First-principles data

## trigonal LaMg2S3 in P-3m1, #164
r2SCAN+SOC results
formation enthalpy: -1.84 eV/atom